Simulation summary

| Crystal | System | Functional | Remark | Result |
|---|---|---|---|---|
| elementary step SiBrCl* + * → SiBr* + Cl* on tetragonal MoSi2(112) with Si termination | - | r²SCAN+rVV10//rev-vdW-DF2 | not checked against measurements; the surface itself rearranges | reaction energy (each species adsorbed separately) -0.34 eV |
| gas-phase reaction GaCl2I → GaCl2 + I | - | CCSD(T)//PBE0-D3(BJ) | not checked against measurements | bond dissociation enthalpy at 298 K 286.3 kJ/mol |
| Al/Ta co-substituted rutile TiO2 (1 Al and 1 Ta per 8 f.u., each replacing one Ti) | (001) epilayer, 0% biaxial strain, most stable atomic arrangement identified, sp. gr. Cm | LDA | not checked against measurements | strain energy relative to the stress-free cell 0.0 meV per formula unit; mean in-plane stress (positive if tensile) 0.0 GPa |
| an O vacancy with added H and OH near the interface of HfO2/SiO2 on Si0.75Ge0.25(001) strained to Si | 0.1 Å into the amorphous SiO2 from interface 1, the upper (001) face of Si0.75Ge0.25 against SiO2 | HISS | one site in one model; a lower structure may be missing; not checked against measurements | passivation reaction energy (negative if exothermic) exchanging atoms with H2 molecules and O2 molecules (Fermi level at mid-gap of Si0.75Ge0.25) -3.66 eV; passivation reaction energy (negative if exothermic) from H2O (Fermi level at mid-gap of Si0.75Ge0.25) -0.9 eV |